Calculated properties

Formula; System; Theory; Remark; Result
substrate-free Hf0.5Zr0.5O2 film 5 cation layers thick, cut parallel to the (-111) plane of the monoclinic P21/c crystal; interleaved Hf and Zr planes, top and bottom surfaces each with 3 HCl adsorbed per 44 Å² cell; one-shot HSE06 on r2SCAN+rVV10 orbitals and geometries; "not checked against measurements; sensitive to the arrangement of H; the k-mesh can miss a band edge"; "IP (average of both sides) 8.76 eV; mean electron affinity of the two faces 4.00 eV; calculated bandgap (counting any surface states) 4.8 eV"
a free-standing (110) film of 6 cation layers cut from tetragonal (P42/nmc) ZrO2; indexed on a 3.6 × 3.6 × 5.2 Å cell, with 4 H2O taken up on each face per 26 Å² cell; one-shot HSE06 on r2SCAN+rVV10 orbitals and geometries; "this method missed its lab check; some molecules are loosely bound and turn easily; sensitive to the arrangement of H; the k-mesh can miss a band edge"; ionization energy (IE) from the bulk VBM to the mean vacuum level of the two faces 7.43 eV
substrate-free HfO2 film 8 cation layers thick, cut parallel to the (110) plane of the monoclinic P21/c crystal; with 3 adsorbed HF per face in a 38 Å² surface unit cell; one-shot HSE06 on r2SCAN+rVV10 orbitals and geometries; "this method missed its lab check; sensitive to the arrangement of H; the k-mesh can miss a band edge"; ionization energy (IE) from the bulk VBM to the mean vacuum level of the two faces 8.75 eV